thermal ALD of Ru on Ru(0001) using sequential pulses of Ru(C₆H₆)(chd), O₃ and H₂, doses: 10 Pa for 2 s then 100 Pa for 10 s then 100 Pa for 10 s, with 5 s purges, chd: 1,3-cyclohexadiene by a mean-field microkinetic model on rev-vdW-DF2 (worse than guessing on published processes) (remark: this model missed its lab check; depends on steps whose barriers are unknown; the model has no sink for the precursor's carbon, so any that stays limits growth; no growth of Ru, with solid RuO2 favoured; that may be false, as this functional puts deposition too far uphill) => net Ru loading per cycle at T = 100 °C 0.00 atoms/nm²
amorphous InGaZnO4, O atom (bonded to 1 In, 1 Ga and 2 Zn; 3.75 Å from the defect) at interstitial H (charge -1; as a hydroxyl; nearest metals Zn at 2.4 Å, Ga at 2.4 Å, Zn at 2.5 Å, In at 2.7 Å and In at 2.8 Å) by LAK on r2SCAN geometries (remark: such values missed their lab check; a learned potential made the glass; metals trap two of the electrons, and in HSE06 such forms are almost never as stable as charge +1) => ¹⁷O QCC (C_Q) -2.86 MHz
quartz (silicon(IV) oxide) (No. 154), arsenic incorporated on the silicon sublattice complexed with interstitial oxygen, charge -1, C1 symmetry, atom: the defect's O, with 1 Si and 1 As as neighbours by r²SCAN => valence angle ∠(Si–O–As) 101 °
aqueous conversion of [Cu(C2H8N2)(H2O)3]²⁺ (square pyramidal, doublet, ligand bound by 2 amine N) to [Cu(C2H8N2)(H2O)4]²⁺ (octahedral, doublet, ligand bound by 2 amine N), balanced by liquid water; ligand, in any protonation state: ethylenediamine by r2SCAN-D4/SMD//B3LYP-D4 with no outer waters (remark: not checked against measurements) => standard ΔG at 25 °C 3.8 kJ mol⁻¹
bare monoclinic HfO2(001), C atom (in C2H5O; bonded to 2 H, O and C) of reacted EtOH (split into C2H5O (on Hf) and H (on O)), coverage 0.95 per nm² by PBEsol ΔSCF on r2SCAN+rVV10 geometries (remark: its lab check passed, but had no case like this; the surface is metastable, as it has a lower form; other products may be lower) => E_B(C 1s) (adsorbate-free surface E_vac = 0, calibrated to one experimental line) 291.76 eV
4H-carborundum, cadmium incorporated on the silicon sublattice, 4H host, defect with net charge -2 on the hexagonal silicon lattice site by r²SCAN => interatomic separation r(Cd-C) for the 4 C atoms closest to Cd 2.15 Å, spring constant along the Cd–C axis for each of the 4 nearest C atoms 8.9 eV/Å²
(111)-oriented Si slab with each top Si atom singly terminated by H, recoil ejection of SiH from the surface, kick 25° from the outward normal at a random open azimuth to the group SiH as a whole, which has 3 Si-Si bonds to the surface and whose Si lies 1.50 Å below the highest atom, 1.15 nm² cell at 0 K by HSE06 on r2SCAN geometries (remark: the same calculation in r2SCAN missed its lab check on differences between elements' cohesive energies) => neutral SiH removal energy at frozen geometry 7.10 eV
Mo(110) with one threefold-site O atom per two top-layer Mo atoms (2×1 periodicity), C atom (bonded to 3 H and C) of intact adsorbed EtI, adsorbate coverage of 0.89 per nm² by r2SCAN+rVV10 => d_C-H 1.09 Å, C–C bond length 1.50 Å, height above the topmost non-hydrogen atom of the adsorbate-free surface 2.6 Å
pristine (0001) facet of α-phase Al₂O₃, surface Al atom (bonded to 3 O, and to Cl of the adsorbate; 0.4 Å above the adsorbate-free surface's top heavy atom; one of 3 alike) beside reacted NbCl5 (split into Cl4Nb (on Al and O) and Cl (on Al)), adsorbate coverage of 0.73 per nm² by HSE06 ΔSCF on r2SCAN+rVV10 geometries (remark: its lab check passed, but had no case like this; other products may be lower) => Al 2p3/2 chemical shift referenced to the substrate's own Al 2p3/2 line 0.40 eV